At the G0W0 from r2SCAN level, hexagonal MgB4O7 (magnesium tetraborate) (P6122) shows a theoretical smallest vertical QP gap minus fundamental QP gap (G₀W₀ without e–h interaction) of 0.01 eV.